Computed values

At the DD-RSH-CAM level, potassium dicyanamide in P2/c shows a calculated band gap of 5.58 eV.
According to r²SCAN, MgMn₃S₄ in Pm-3m has a mean atomic volume of 17.4 A^3/atom.